{"compound": "SiTe2", "system": "Si-site In in a sheet, In doping level: 8.33%", "method": "DFT (LDA)", "workfunction [eV]": 4.98}
{"compound": "AuPdSn2", "system": "(11-20) slab, slab thickness of about 8 Å", "method": "DFT-PBEsol", "workfunction [eV]": 4.50}
{"compound": "(110)-oriented NbN surface", "space_group": "I41md", "system": "d_slab = 4.1 Å", "method": "DFT-PBEsol", "workfunction [eV]": 2.94, "experimental value": "NbN (phase not stated): work function = 3.92 eV"}
{"compound": "(0001)-oriented hexagonal WSi2 surface", "space_group": "P6222", "system": "d_slab = 4.4 Å", "method": "revTPSS", "workfunction [eV]": 4.31, "experimental value": "WSi2 (I4/mmm): work function = 4.7 eV (approximate mid-value of reported values)"}
{"compound": "KSnAs", "space_group": "P63mc", "system": "(10-10) surface, 14.2 Å film", "method": "DFT-PBEsol", "remark": "doubtful: the cells may differ in a second way, such as a distortion that only some of them made, so their differences needn't come from the stated change", "workfunction [eV]": 3.48}
{"compound": "(001)-oriented rock-salt NbC surface", "space_group": "Fm-3m", "system": "d_slab = 9.0 Å", "method": "DFT-PBE", "workfunction [eV]": 3.57, "experimental value": "NbC (Fm-3m): work function = 3.8 eV"}
{"compound": "(010)-oriented monoclinic Bi2Pd surface", "system": "d_slab = 6.5 Å", "method": "DFT-PBE", "workfunction [eV]": 4.13}
{"compound": "(001)-oriented pyrite-type PtP2 surface", "system": "d_slab = 8.5 Å", "method": "SCAN", "workfunction [eV]": 5.39}
{"compound": "VCr2SeSTe4", "system": "neutral V-on-Cr antisite (6-fold site) in a sheet, 27-atom cell", "method": "DFT-PBEsol", "remark": "not the ground state; doubtful", "workfunction [eV]": 4.92}
{"compound": "TiMoN", "space_group": "P3m1", "system": "(11-20) surface, 4.5 Å film", "method": "DFT-PBEsol", "workfunction [eV]": 3.36}
{"compound": "CoNiAl2", "space_group": "P21", "system": "(100) surface, 9.1 Å film", "method": "DFT-r2SCAN", "workfunction [eV]": 4.60}
{"compound": "WMoSi4", "space_group": "Cmme", "system": "(110) surface, 5.9 Å film", "method": "WC", "workfunction [eV]": 4.90}
{"compound": "(10-11)-oriented PtTe surface", "space_group": "R-3m", "system": "d_slab = 6.8 Å", "method": "PW91", "workfunction [eV]": 4.24}
{"compound": "(11-20)-oriented RuNi surface", "space_group": "R-3m", "system": "d_slab = 6.5 Å", "method": "DFT-PBEsol", "workfunction [eV]": 4.72}
{"compound": "TiSSe", "system": "S-site As in a sheet, substituted fraction x = 1/12", "method": "DFT-PBEsol", "workfunction [eV]": 5.58}
{"compound": "GeBiSbTe4", "system": "Ge-site Au in a sheet, substituted fraction x = 1/4", "method": "DFT-PBEsol", "remark": "doubtful", "workfunction [eV]": 5.16}